Calculated properties

PBE predicts that the (100) surface of WGeSi in I4mm (8.2 Å film) has a vacuum work function of 4.83 eV.

PW91 gives a (010) slab of TaNbP$_{4}$ in Cm, no. 8 (9.7 Å film) a calculated band gap of 0.00 eV.

r2SCAN gives the (110) surface of rock-salt ScN in Fm-3m (16.0 Å film) a calculated band gap of 0.42 eV. When bulk ScN (Fm-3m) is measured, the band gap is 0.9 eV.

r²SCAN+D3(BJ) predicts that BiSb$_{3}$S$_{3}$Te$_{3}$ in Cm, no. 8 has a calculated band gap of 0.26 eV.

r2SCAN gives silicon incorporated on the nitrogen sublattice in a sheet of BN (1 in 16) a calculated largest E$_{g}$ near the Fermi energy of 2.526 eV and a calculated energy separation between the highest filled and lowest empty states of 1.298 eV.

LDA gives a (110)-cut slab of FeAl (about 8 Å thick, with V for the outermost Al) (remark: doubtful) a vacuum work function of 4.97 eV.

PBEsol predicts that a neutral oxygen vacancy (site 1 of 8) in NaV$_{3}$O$_{8}$ in P2$_{1}$/m, no. 11 (48-atom cell) has a maximum atomic displacement in the host lattice of 0.247 Å.

PBE gives GaAl$_{2}$PAs$_{2}$ in P3m1, no. 156 a calculated largest E$_{g}$ near the Fermi energy of 1.262 eV and a calculated energy separation between the highest filled and lowest empty states of 1.262 eV.